formula	system	method	remark	result
a-In-Zn-O (cation ratio In:Zn = 1:2)	O atom (bonded to 1 In and 3 Zn; 3.43 Å from the defect) at an O vacancy with one H 2.4 Å away (charge -1; as H on metal; the missing O was bonded to 2 In and 2 Zn; the metals nearest to the vacant site are In at 1.8 Å, Zn at 2.2 Å, In at 2.4 Å, Zn at 2.4 Å and Zn at 3.5 Å)	r2SCAN	not checked against measurements; a learned potential made the glass; it may ionize in a larger cell; metals trap two of the electrons, and in HSE06 such forms are almost never as stable as charge +1; without the cell's charged background, about 0.2 eV higher per unit of positive charge; with the core hole its sign may differ	initial-state oxygen 1s core-electron binding energy minus its mean value in the film without defects -0.35 eV; initial-state contribution to the O 1s binding energy shift, referenced to the same atom with no defect present -0.04 eV
amorphous indium gallium zinc oxide with an atomic ratio of In:Ga:Zn = 2:1:3	O atom (bonded to 4 Zn; 2.97 Å from the defect) at an O vacancy holding one H (charge +1; as H on metal; the missing O was bonded to 1 In and 2 Zn; nearest metals Zn at 1.8 Å, In at 2.0 Å, Zn at 2.6 Å, Zn at 3.4 Å and Zn at 3.4 Å)	r2SCAN	not checked against measurements; a learned potential made the glass; without the cell's charged background, about 0.2 eV higher per unit of positive charge; with the core hole its sign may differ	initial-state oxygen 1s core-electron binding energy minus its mean value in the film without defects 0.18 eV; initial-state contribution to the O 1s binding energy shift, referenced to the same atom with no defect present 0.23 eV
amorphous In-Ga oxide (In:Ga = 1:1)	O atom (bonded to 1 In and 2 Ga; 3.42 Å from the defect) at an O vacancy (charge +2; the missing O was bonded to 1 In and 2 Ga; nearest metals Ga at 2.2 Å, Ga at 2.3 Å, In at 2.5 Å, Ga at 2.8 Å and Ga at 3.6 Å)	r2SCAN	not checked against measurements; a learned potential made the glass; without the cell's charged background, about 0.2 eV higher per unit of positive charge; with the core hole its sign may differ	initial-state oxygen 1s core-electron binding energy minus its mean value in the film without defects 0.66 eV; initial-state contribution to the O 1s binding energy shift, referenced to the same atom with no defect present 0.52 eV
a-In-Ga-O (cation ratio In:Ga = 3:1)	O atom (bonded to 5 In; to 4 In without the defect; 3.02 Å from the defect) at an O vacancy holding one H (charge -1; as H on metal; the missing O was bonded to 3 In and 1 Ga; nearest metals Ga at 1.7 Å, In at 1.9 Å, In at 2.4 Å, In at 2.5 Å and In at 3.6 Å)	r2SCAN	not checked against measurements; a learned potential made the glass; it may ionize in a larger cell; metals trap two of the electrons, and in HSE06 such forms are almost never as stable as charge +1; without the cell's charged background, about 0.2 eV higher per unit of positive charge; with the core hole its sign may differ	initial-state oxygen 1s core-electron binding energy minus its mean value in the film without defects -0.10 eV; initial-state contribution to the O 1s binding energy shift, referenced to the same atom with no defect present -0.14 eV
amorphous indium gallium zinc oxide with an atomic ratio of In:Ga:Zn = 10:1:1	O atom (bonded to 3 In; 3.00 Å from the defect) at interstitial H (charge -1; as a hydroxyl; nearest metals In at 2.7 Å, In at 2.8 Å, Zn at 2.9 Å, In at 3.2 Å and In at 3.3 Å)	r2SCAN	not checked against measurements; a learned potential made the glass; it may ionize in a larger cell; metals trap two of the electrons, and in HSE06 such forms are almost never as stable as charge +1; without the cell's charged background, about 0.2 eV higher per unit of positive charge; with the core hole its sign may differ	initial-state oxygen 1s core-electron binding energy minus its mean value in the film without defects -0.29 eV; initial-state contribution to the O 1s binding energy shift, referenced to the same atom with no defect present -0.02 eV
a-In-Ga-O (cation ratio In:Ga = 2:1)	O atom (bonded to 3 In and 1 Ga; 3.53 Å from the defect) at an O vacancy holding two H (charge +2; as one H on metal and a hydroxyl; the missing O was bonded to 1 In and 2 Ga; nearest metals Ga at 1.8 Å, Ga at 2.0 Å, In at 2.6 Å, In at 3.3 Å and In at 3.3 Å)	r2SCAN	not checked against measurements; a learned potential made the glass; includes a lasting rearrangement of the glass; without the cell's charged background, about 0.2 eV higher per unit of positive charge; with the core hole its sign may differ	initial-state oxygen 1s core-electron binding energy minus its mean value in the film without defects 0.09 eV; initial-state contribution to the O 1s binding energy shift, referenced to the same atom with no defect present 0.09 eV
a-In-Zn-O (cation ratio In:Zn = 1:5)	O atom (bonded to 1 In and 3 Zn; 2.69 Å from the defect) at an O vacancy (charge +2; the missing O was bonded to 1 In and 3 Zn; nearest metals Zn at 2.4 Å, Zn at 2.5 Å, Zn at 2.7 Å, Zn at 3.1 Å and In at 3.1 Å)	r2SCAN	not checked against measurements; a learned potential made the glass; includes a lasting rearrangement of the glass; without the cell's charged background, about 0.2 eV higher per unit of positive charge; with the core hole its sign may differ	initial-state oxygen 1s core-electron binding energy minus its mean value in the film without defects 0.27 eV; initial-state contribution to the O 1s binding energy shift, referenced to the same atom with no defect present 0.22 eV
amorphous indium gallium zinc oxide with an atomic ratio of In:Ga:Zn = 3:1:1	O atom (bonded to 2 In and 1 Ga; 2.89 Å from the defect) at an O vacancy (charge +2; the missing O was bonded to 4 In; nearest metals In at 2.2 Å, In at 2.5 Å, In at 2.6 Å, In at 2.7 Å and In at 3.1 Å)	r2SCAN	not checked against measurements; a learned potential made the glass; without the cell's charged background, about 0.2 eV higher per unit of positive charge; with the core hole its sign may differ	initial-state oxygen 1s core-electron binding energy minus its mean value in the film without defects 0.38 eV; initial-state contribution to the O 1s binding energy shift, referenced to the same atom with no defect present 0.47 eV
amorphous Ga-Zn oxide (Ga:Zn = 1:1)	O atom (bonded to 2 Ga and 1 Zn; to 2 Ga and 2 Zn without the defect; 2.29 Å from the defect) at an O vacancy (charge +2; the missing O was bonded to 2 Ga and 2 Zn; nearest metals Ga at 2.2 Å, Zn at 2.4 Å, Zn at 2.5 Å, Ga at 2.6 Å and Ga at 3.2 Å)	r2SCAN	not checked against measurements; a learned potential made the glass; without the cell's charged background, about 0.2 eV higher per unit of positive charge; with the core hole its sign may differ	initial-state oxygen 1s core-electron binding energy minus its mean value in the film without defects 0.92 eV; initial-state contribution to the O 1s binding energy shift, referenced to the same atom with no defect present 0.48 eV
amorphous indium gallium zinc oxide with an atomic ratio of In:Ga:Zn = 1:2:1	O atom (bonded to 1 In, 1 Ga and 1 Zn; 3.09 Å from the defect) at an O vacancy holding one H (charge -1; as H on metal; the missing O was bonded to 2 In, 1 Ga and 1 Zn; nearest metals Zn at 1.9 Å, In at 2.3 Å, In at 2.3 Å, Ga at 2.5 Å and In at 3.4 Å)	r2SCAN	not checked against measurements; a learned potential made the glass; it may ionize in a larger cell; metals trap two of the electrons, and in HSE06 such forms are almost never as stable as charge +1; without the cell's charged background, about 0.2 eV higher per unit of positive charge; with the core hole its sign may differ	initial-state oxygen 1s core-electron binding energy minus its mean value in the film without defects -0.35 eV; initial-state contribution to the O 1s binding energy shift, referenced to the same atom with no defect present -0.08 eV
a-In-Zn-O (cation ratio In:Zn = 1:1)	O atom (bonded to 2 In and 2 Zn; 3.67 Å from the defect) at an O vacancy (charge +2; the missing O was bonded to 1 In and 3 Zn; nearest metals In at 1.9 Å, Zn at 2.2 Å, Zn at 2.6 Å, Zn at 3.0 Å and Zn at 3.3 Å)	r2SCAN	not checked against measurements; a learned potential made the glass; includes a lasting rearrangement of the glass; without the cell's charged background, about 0.2 eV higher per unit of positive charge; with the core hole its sign may differ	initial-state oxygen 1s core-electron binding energy minus its mean value in the film without defects 0.50 eV; initial-state contribution to the O 1s binding energy shift, referenced to the same atom with no defect present 0.08 eV
amorphous Ga2O3	O atom (bonded to 3 Ga; 2.97 Å from the defect) at an O vacancy (charge 0; the missing O was bonded to 3 Ga; nearest metals Ga at 1.6 Å, Ga at 1.6 Å, Ga at 2.7 Å, Ga at 3.1 Å and Ga at 3.6 Å)	r2SCAN	not checked against measurements; a learned potential made the glass; with the core hole its sign may differ	initial-state oxygen 1s core-electron binding energy minus its mean value in the film without defects -0.14 eV; initial-state contribution to the O 1s binding energy shift, referenced to the same atom with no defect present -0.05 eV
amorphous indium gallium zinc oxide with an atomic ratio of In:Ga:Zn = 3:1:2	O atom (bonded to 1 In and 2 Ga; 2.80 Å from the defect) at an O vacancy holding two H (charge 0; as two H on metals; the missing O was bonded to 2 In, 1 Ga and 1 Zn; nearest metals In at 2.0 Å, In at 2.2 Å, Ga at 2.3 Å, Zn at 2.8 Å and Ga at 3.3 Å)	r2SCAN	not checked against measurements; a learned potential made the glass; includes a lasting rearrangement of the glass; with the core hole its sign may differ	initial-state oxygen 1s core-electron binding energy minus its mean value in the film without defects 0.25 eV; initial-state contribution to the O 1s binding energy shift, referenced to the same atom with no defect present 0.20 eV
amorphous indium gallium zinc oxide with an atomic ratio of In:Ga:Zn = 2:1:2	O atom (of a hydroxyl; neighbours In at 2.06 Å (which has 6 O), In at 2.12 Å (6 O); H at 0.999 Å; 1.0 Å from the defect) at interstitial H (charge -1; as a hydroxyl; nearest metals Zn at 2.6 Å, In at 2.6 Å, In at 2.9 Å, In at 2.9 Å and In at 3.0 Å)	r2SCAN	not checked against measurements; a learned potential made the glass; it may ionize in a larger cell; metals trap two of the electrons, and in HSE06 such forms are almost never as stable as charge +1; without the cell's charged background, about 0.2 eV higher per unit of positive charge; with the core hole its sign may differ	initial-state oxygen 1s core-electron binding energy minus its mean value in the film without defects -0.44 eV; initial-state contribution to the O 1s binding energy shift, referenced to the same atom with no defect present 0.19 eV
amorphous In-Zn oxide (In:Zn = 2:1)	O atom (bonded to 3 In and 1 Zn; 3.17 Å from the defect) at an O vacancy (charge 0; the missing O was bonded to 3 In and 1 Zn; nearest metals In at 1.6 Å, Zn at 1.8 Å, In at 2.0 Å, In at 2.9 Å and In at 3.7 Å)	r2SCAN	not checked against measurements; a learned potential made the glass; includes a lasting rearrangement of the glass; with the core hole its sign may differ	initial-state oxygen 1s core-electron binding energy minus its mean value in the film without defects 0.27 eV; initial-state contribution to the O 1s binding energy shift, referenced to the same atom with no defect present 0.32 eV
amorphous Ga-Zn oxide (Ga:Zn = 2:1)	O atom (bonded to 1 Ga and 2 Zn; to 2 Ga and 2 Zn without the defect; 2.45 Å from the defect) at an O vacancy (charge 0; the missing O was bonded to 2 Ga and 2 Zn; nearest metals Zn at 1.6 Å, Zn at 1.6 Å, Ga at 1.9 Å, Ga at 2.5 Å and Ga at 3.5 Å)	r2SCAN	not checked against measurements; a learned potential made the glass; with the core hole its sign may differ	initial-state oxygen 1s core-electron binding energy minus its mean value in the film without defects 0.07 eV; initial-state contribution to the O 1s binding energy shift, referenced to the same atom with no defect present 0.01 eV
a-In-Ga-O (cation ratio In:Ga = 1:2)	O atom (bonded to 1 In and 2 Ga; 2.52 Å from the defect) at interstitial H (charge -1; as a hydroxyl; nearest metals Ga at 2.4 Å, Ga at 2.5 Å, Ga at 2.7 Å, Ga at 2.8 Å and In at 3.2 Å)	r2SCAN	not checked against measurements; a learned potential made the glass; it may ionize in a larger cell; metals trap two of the electrons, and in HSE06 such forms are almost never as stable as charge +1; without the cell's charged background, about 0.2 eV higher per unit of positive charge; with the core hole its sign may differ	initial-state oxygen 1s core-electron binding energy minus its mean value in the film without defects -0.29 eV; initial-state contribution to the O 1s binding energy shift, referenced to the same atom with no defect present -0.04 eV
amorphous indium gallium zinc oxide with an atomic ratio of In:Ga:Zn = 4:1:1	O atom (bonded to 4 In; 2.68 Å from the defect) at interstitial H (charge -1; as H on metal; nearest metals In at 1.9 Å, In at 2.0 Å, In at 2.7 Å, In at 2.9 Å and In at 3.5 Å)	r2SCAN	not checked against measurements; a learned potential made the glass; usually not the lowest form at this charge; without the cell's charged background, about 0.2 eV higher per unit of positive charge; with the core hole its sign may differ	initial-state oxygen 1s core-electron binding energy minus its mean value in the film without defects 0.25 eV; initial-state contribution to the O 1s binding energy shift, referenced to the same atom with no defect present -0.10 eV
amorphous indium gallium zinc oxide with an atomic ratio of In:Ga:Zn = 2:3:1	O atom (bonded to 4 In; to 3 In without the defect; 3.41 Å from the defect) at an O vacancy with one H 4.2 Å away (charge -1; as H on metal; the missing O was bonded to 2 In and 2 Ga; the metals nearest to the vacant site are In at 1.6 Å, Zn at 1.8 Å, Ga at 1.9 Å, Ga at 3.1 Å and Ga at 3.6 Å)	r2SCAN	not checked against measurements; a learned potential made the glass; it may ionize in a larger cell; metals trap two of the electrons, and in HSE06 such forms are almost never as stable as charge +1; without the cell's charged background, about 0.2 eV higher per unit of positive charge; with the core hole its sign may differ	initial-state oxygen 1s core-electron binding energy minus its mean value in the film without defects -0.31 eV; initial-state contribution to the O 1s binding energy shift, referenced to the same atom with no defect present 0.14 eV
amorphous In-Zn oxide (In:Zn = 1:3)	O atom (bonded to 4 Zn; 1.87 Å from the defect) at an O vacancy (charge +2; the missing O was bonded to 4 Zn; nearest metals Zn at 1.5 Å, Zn at 1.9 Å, Zn at 2.8 Å, Zn at 2.9 Å and Zn at 3.0 Å)	r2SCAN	not checked against measurements; a learned potential made the glass; includes a lasting rearrangement of the glass; without the cell's charged background, about 0.2 eV higher per unit of positive charge; with the core hole its sign may differ	initial-state oxygen 1s core-electron binding energy minus its mean value in the film without defects 0.33 eV; initial-state contribution to the O 1s binding energy shift, referenced to the same atom with no defect present 0.44 eV
a-In-Zn-O (cation ratio In:Zn = 5:1)	O atom (bonded to 4 In; 3.99 Å from the defect) at interstitial H (charge +1; as a hydroxyl; nearest metals Zn at 2.4 Å, In at 2.6 Å, Zn at 2.7 Å, In at 2.7 Å and In at 2.8 Å)	r2SCAN	not checked against measurements; a learned potential made the glass; without the cell's charged background, about 0.2 eV higher per unit of positive charge; with the core hole its sign may differ	initial-state oxygen 1s core-electron binding energy minus its mean value in the film without defects 0.03 eV; initial-state contribution to the O 1s binding energy shift, referenced to the same atom with no defect present 0.00 eV
a-Ga-Zn-O (cation ratio Ga:Zn = 1:2)	O atom (bonded to 1 Ga and 2 Zn; 3.48 Å from the defect) at an O vacancy (charge 0; the missing O was bonded to 1 Ga and 2 Zn; nearest metals Ga at 1.5 Å, Zn at 1.5 Å, Zn at 1.9 Å, Ga at 3.0 Å and Zn at 3.3 Å)	r2SCAN	not checked against measurements; a learned potential made the glass; with the core hole its sign may differ	initial-state oxygen 1s core-electron binding energy minus its mean value in the film without defects -0.26 eV; initial-state contribution to the O 1s binding energy shift, referenced to the same atom with no defect present -0.08 eV
amorphous In-Ga-Zn oxide (In:Ga:Zn = 1:1:2)	O atom (bonded to 3 Zn; to 1 In and 3 Zn without the defect; 2.92 Å from the defect) at interstitial H (charge -1; as H on metal; nearest metals Zn at 1.6 Å, In at 1.9 Å, Ga at 2.5 Å, Ga at 3.0 Å and Ga at 3.4 Å)	r2SCAN	not checked against measurements; a learned potential made the glass; usually not the lowest form at this charge; includes a lasting rearrangement of the glass; without the cell's charged background, about 0.2 eV higher per unit of positive charge; with the core hole its sign may differ	initial-state oxygen 1s core-electron binding energy minus its mean value in the film without defects -0.59 eV; initial-state contribution to the O 1s binding energy shift, referenced to the same atom with no defect present -0.31 eV
amorphous In-Ga-Zn oxide (In:Ga:Zn = 1:4:1)	O atom (bonded to 1 In, 1 Ga and 1 Zn; 3.45 Å from the defect) at an O vacancy holding two H (charge +2; as one H on metal and a hydroxyl; the missing O was bonded to 1 In, 1 Ga and 1 Zn; nearest metals Ga at 2.1 Å, Zn at 2.2 Å, In at 2.7 Å, Ga at 2.8 Å and Zn at 3.1 Å)	r2SCAN	not checked against measurements; a learned potential made the glass; without the cell's charged background, about 0.2 eV higher per unit of positive charge; with the core hole its sign may differ	initial-state oxygen 1s core-electron binding energy minus its mean value in the film without defects 0.19 eV; initial-state contribution to the O 1s binding energy shift, referenced to the same atom with no defect present 0.21 eV
amorphous indium gallium zinc oxide with an atomic ratio of In:Ga:Zn = 1:3:2	O atom (bonded to 2 Ga and 1 Zn; 3.35 Å from the defect) at an O vacancy holding one H (charge +1; as H on metal; the missing O was bonded to 2 In and 1 Ga; nearest metals In at 1.9 Å, In at 2.1 Å, Ga at 2.8 Å, Zn at 3.3 Å and Ga at 3.4 Å)	r2SCAN	not checked against measurements; a learned potential made the glass; without the cell's charged background, about 0.2 eV higher per unit of positive charge; with the core hole its sign may differ	initial-state oxygen 1s core-electron binding energy minus its mean value in the film without defects -0.15 eV; initial-state contribution to the O 1s binding energy shift, referenced to the same atom with no defect present 0.08 eV
amorphous In2O3 (a-In2O3)	O atom (neighbours In at 2.09 Å (which has 6 O), In at 2.16 Å (5 O), In at 2.19 Å (5 O), In at 2.26 Å (6 O)), pristine structure from quench run 7	r2SCAN	not checked against measurements; a learned potential made the glass	initial-state oxygen 1s core-electron binding energy minus its mean value in the film without defects 0.24 eV
InGaZnO4 (amorphous, low density, 5.53 g/cm³)	O atom (bonded to 1 In, 1 Ga and 2 Zn; 2.84 Å from the defect) at an O vacancy with one H 2.6 Å away (charge -1; as H on metal; the missing O was bonded to 2 In and 1 Zn; the metals nearest to the vacant site are In at 1.5 Å, In at 1.9 Å, Zn at 3.3 Å, Zn at 3.4 Å and Zn at 3.5 Å)	r2SCAN	not checked against measurements; a learned potential made the glass; the structure isn't a minimum in HSE06; metals trap two of the electrons, and in HSE06 such forms are almost never as stable as charge +1; without the cell's charged background, about 0.2 eV higher per unit of positive charge; with the core hole its sign may differ	initial-state oxygen 1s core-electron binding energy minus its mean value in the film without defects 0.48 eV; initial-state contribution to the O 1s binding energy shift, referenced to the same atom with no defect present 0.40 eV
a-In-Ga-O (cation ratio In:Ga = 1:5)	O atom (bonded to 3 Ga; 3.31 Å from the defect) at interstitial H (charge +1; as a hydroxyl; nearest metals Ga at 2.3 Å, Ga at 2.6 Å, Ga at 2.8 Å, Ga at 2.8 Å and Ga at 2.8 Å)	r2SCAN	not checked against measurements; a learned potential made the glass; without the cell's charged background, about 0.2 eV higher per unit of positive charge; with the core hole its sign may differ	initial-state oxygen 1s core-electron binding energy minus its mean value in the film without defects 0.71 eV; initial-state contribution to the O 1s binding energy shift, referenced to the same atom with no defect present 0.11 eV
amorphous indium gallium zinc oxide with an atomic ratio of In:Ga:Zn = 3:2:1	O atom (bonded to 2 In and 1 Ga; to 2 In and 2 Ga without the defect; 2.76 Å from the defect) at an O vacancy (charge 0; the missing O was bonded to 1 In, 1 Ga and 1 Zn; nearest metals Zn at 1.6 Å, Ga at 1.6 Å, In at 2.2 Å, Ga at 3.2 Å and Ga at 3.7 Å)	r2SCAN	not checked against measurements; a learned potential made the glass; with the core hole its sign may differ	initial-state oxygen 1s core-electron binding energy minus its mean value in the film without defects -0.41 eV; initial-state contribution to the O 1s binding energy shift, referenced to the same atom with no defect present -0.40 eV
a-Ga-Zn-O (cation ratio Ga:Zn = 5:1)	O atom (bonded to 3 Ga; 3.57 Å from the defect) at an O vacancy (charge +2; the missing O was bonded to 3 Ga; nearest metals Ga at 2.0 Å, Ga at 2.2 Å, Ga at 2.2 Å, Ga at 3.1 Å and Ga at 3.6 Å)	r2SCAN	not checked against measurements; a learned potential made the glass; without the cell's charged background, about 0.2 eV higher per unit of positive charge; with the core hole its sign may differ	initial-state oxygen 1s core-electron binding energy minus its mean value in the film without defects 0.46 eV; initial-state contribution to the O 1s binding energy shift, referenced to the same atom with no defect present 1.03 eV
amorphous indium gallium zinc oxide with an atomic ratio of In:Ga:Zn = 1:1:4	O atom (bonded to 2 In and 2 Zn; 2.64 Å from the defect) at interstitial H (charge -1; as H on metal; nearest metals Zn at 1.7 Å, In at 2.0 Å, Zn at 2.8 Å, In at 3.3 Å and Zn at 3.4 Å)	r2SCAN	not checked against measurements; a learned potential made the glass; usually not the lowest form at this charge; without the cell's charged background, about 0.2 eV higher per unit of positive charge; with the core hole its sign may differ	initial-state oxygen 1s core-electron binding energy minus its mean value in the film without defects -0.25 eV; initial-state contribution to the O 1s binding energy shift, referenced to the same atom with no defect present -0.27 eV
a-Ga-Zn-O (cation ratio Ga:Zn = 1:5)	O atom (bonded to 4 Zn; 2.88 Å from the defect) at an O vacancy holding two H (charge 0; as two H on metals; the missing O was bonded to 1 Ga and 3 Zn; nearest metals Ga at 1.8 Å, Zn at 2.0 Å, Zn at 2.7 Å, Zn at 2.8 Å and Zn at 3.1 Å)	r2SCAN	not checked against measurements; a learned potential made the glass; with the core hole its sign may differ	initial-state oxygen 1s core-electron binding energy minus its mean value in the film without defects 0.03 eV; initial-state contribution to the O 1s binding energy shift, referenced to the same atom with no defect present 0.19 eV